- orthorhombic SrZrO₃ (Pnma): r2SCAN ρ 5.43 g/cm^3, decomposition energy ΔEd (compound minus competing phases) -38 meV/atom, cohesive energy 6.79 eV atom⁻¹; vs experimental value: density 5.48 g/cm³
- LaAgO2 (R-3m): r2SCAN ρ 5.95 g/cm^3, decomposition energy ΔEd (compound minus competing phases) 23 meV/atom, cohesive energy 5.49 eV atom⁻¹